Ag3S4Si in Pmn21, orthorhombic
functional: r2SCAN meta-GGA
atomic volume: 21.6 Å^3/atom

As2FeRuSr in I-4m2, tetragonal
functional: r2SCAN meta-GGA
atomic volume: 19.7 Å^3/atom

K3SbSc2Te6 in C2/m, monoclinic
functional: r2SCAN+rVV10
atomic volume: 33.0 Å^3/atom

F6K2PdRb in P21/c, monoclinic
functional: r2SCAN meta-GGA
atomic volume: 18.1 Å^3/atom

K3Sb2Se6U in C2/m, monoclinic
functional: r2SCAN+rVV10
atomic volume: 29.5 Å^3/atom

RbCeAlS4 in P21/m
functional: r2SCAN+rVV10
atomic volume: 25.8 Å^3/atom

AsBa6Br3Sb2 in C2/m, monoclinic
functional: r2SCAN+rVV10
atomic volume: 40.5 Å^3/atom

AlIr4Mn3 in Pmmm, orthorhombic
functional: r2SCAN meta-GGA
atomic volume: 13.8 Å^3/atom

FeI6Rh in P-31m, trigonal
functional: r2SCAN+U+rVV10
atomic volume: 34.8 Å^3/atom

CaLa2Sb2 in P4/mbm, tetragonal
functional: r2SCAN+rVV10
atomic volume: 32.2 Å^3/atom

V(SH)S in P21/m
functional: r2SCAN+rVV10
atomic volume: 16.7 Å^3/atom

AsLaNiRhSb in P4/nmm, tetragonal
functional: r2SCAN meta-GGA
atomic volume: 19.4 Å^3/atom

Ge4Nb3Sc2 in Pnma, orthorhombic
functional: r2SCAN meta-GGA
atomic volume: 17.6 Å^3/atom

AsBaPt in P-6m2, hexagonal
functional: r2SCAN+rVV10
atomic volume: 25.6 Å^3/atom

CoFe4 in I4/mmm, tetragonal
functional: r2SCAN meta-GGA
atomic volume: 11.5 Å^3/atom

BaPd3Al5 in Cmcm
functional: r2SCAN meta-GGA
atomic volume: 19.4 Å^3/atom